First-principles data

| Formula | Symmetry | Case | Theory | Remark | Result |
|---|---|---|---|---|---|
| Fe₂IrRh₃Pt₃ | Cm, monoclinic | - | DFT-r2SCAN | not the ground state | density of states N(E) averaged over approximately E_F ± 0.4 eV 0.935 states/eV per atom; degree of spin polarisation around E_F -1.71 %; maximum local spin moment 3.471 Bohr magnetons |
| TiV4W | F-43m | Cr substituting for W, 1 in 4 | WC | - | density of states N(E) averaged over approximately E_F ± 0.4 eV 1.417 states/eV per atom |
| In₃PAs₂ | P3̄m1, trigonal | - | DFT-PBEsol | - | density of states N(E) averaged over approximately E_F ± 0.4 eV 0.470 states/eV per atom |
| VCu₅Al₂ | Pmmm, orthorhombic | neutral Cu vacancy (Vac_Cu) (next to 4 Al, 2 Cu and 2 V), 32-site supercell | DFT-r2SCAN | - | density of states N(E) averaged over approximately E_F ± 0.4 eV 0.326 states/eV per atom; net μ_spin per cell 0.000 Bohr magnetons; maximum local spin moment 2.157 Bohr magnetons |
| MnFe2Pt2Ni | P2/m | - | DFT-PBEsol | - | density of states N(E) averaged over approximately E_F ± 0.4 eV 0.971 states/eV per atom; maximum local spin moment 3.389 Bohr magnetons |
| Sc2Co7NiAl2 | Cmm2 | close pair | optPBE-vdW | - | density of states N(E) averaged over approximately E_F ± 0.4 eV 1.190 states/eV per atom; degree of spin polarisation around E_F -41.26 %; net μ_spin per cell 12.14 Bohr magnetons; maximum local spin moment 1.037 Bohr magnetons |
| La2Ag4ZnGa3 | P-4m2 | - | DFT-PBEsol | - | density of states N(E) averaged over approximately E_F ± 0.4 eV 0.640 states/eV per atom |
| Y₆As₂PTe₃ | P1̄, triclinic | Se incorporated on the Te sublattice (Se_Te) (site 2 of 2), 1/9 substitution | DFT (LDA) | - | density of states N(E) averaged over approximately E_F ± 0.4 eV 0.352 states/eV per atom |
| lacunar spinel V₄GeSe₈ | - | - | DFT-r2SCAN | - | density of states N(E) averaged over approximately E_F ± 0.4 eV 0.423 states/eV per atom; degree of spin polarisation around E_F -31.91 %; maximum local spin moment 1.135 Bohr magnetons |
| TaTi₂Sn₂Se₁₀ | P3m1, trigonal | neutral Ti vacancy (V_Ti) (site 1 of 2), 45-site supercell | HSE06+D3(BJ) | - | density of states N(E) averaged over approximately E_F ± 0.4 eV 0.188 states/eV per atom |
| YbCu4Al8 | Immm | neutral Yb-on-Cu antisite, 26-atom cell | DFT-r2SCAN | doubtful | density of states N(E) averaged over approximately E_F ± 0.4 eV 0.667 states/eV per atom |
| TiSnPt2Se8 | P-1 | Nb substituting for Pt, 1 in 4 | DFT-HSE06 | - | density of states N(E) averaged over approximately E_F ± 0.4 eV 0.129 states/eV per atom |
| YNiZn₄ | P6̄m2, hexagonal | Ga incorporated on the Zn sublattice (Ga_Zn) (8-fold site), with 8.33% gallium | DFT-PBEsol | - | density of states N(E) averaged over approximately E_F ± 0.4 eV 0.495 states/eV per atom |
| In3NAsSb | Imm2 | Al substituting for In (site 1 of 3), 1 in 15 | HSEsol | - | density of states N(E) averaged over approximately E_F ± 0.4 eV 0.116 states/eV per atom |
| CaCu₂O₃ | Pmmn, orthorhombic | Bi incorporated on the Cu sublattice (Bi_Cu), 1/16 substitution | DFT (LDA) | - | density of states N(E) averaged over approximately E_F ± 0.4 eV 0.304 states/eV per atom |
| CaLa₃Se₄ | Pm3̄m, cubic | neutral Ca-on-Se antisite (Ca_Se) (next to 6 La), 32-site supercell | MVS | - | density of states N(E) averaged over approximately E_F ± 0.4 eV 0.461 states/eV per atom |
| NbO | Pm3̄m, cubic | - | WC | - | density of states N(E) averaged over approximately E_F ± 0.4 eV 0.418 states/eV per atom |
| Sc₂ZrCo₃ | P4/mmm, tetragonal | - | HSEsol | - | density of states N(E) averaged over approximately E_F ± 0.4 eV 0.367 states/eV per atom; degree of spin polarisation around E_F 18.66 %; maximum local spin moment 1.496 Bohr magnetons |
| rutile-type RuO₂ | - | Zr incorporated on the Ru sublattice (Zr_Ru), with 25% zirconium | MS-B86bl | - | density of states N(E) averaged over approximately E_F ± 0.4 eV 0.598 states/eV per atom |
| CaLa₂RhO₆ | R3̄, rhombohedral | - | DFT-PBEsol | - | density of states N(E) averaged over approximately E_F ± 0.4 eV 0.469 states/eV per atom; degree of spin polarisation around E_F -44.58 %; maximum local spin moment 0.539 Bohr magnetons |
| Y₄PdAg₂Ga | R3̄m, rhombohedral | Cd incorporated on the Ga sublattice (Cd_Ga), 1/4 substitution | N12 | - | density of states N(E) averaged over approximately E_F ± 0.4 eV 0.722 states/eV per atom |
| Ba4CaInAl5 | P-6m2 | neutral In-on-Ca antisite, 44-atom cell | DFT-PBEsol | - | density of states N(E) averaged over approximately E_F ± 0.4 eV 0.591 states/eV per atom |
| Zr₄V₈W₄C₅N₃ | Fmm2, orthorhombic | - | DFT-HSE06 | - | density of states N(E) averaged over approximately E_F ± 0.4 eV 0.298 states/eV per atom |
| antifluorite Mg₂Pb | - | Ag incorporated on the Mg sublattice (Ag_Mg), 1/16 substitution | TPSS | - | density of states N(E) averaged over approximately E_F ± 0.4 eV 0.179 states/eV per atom |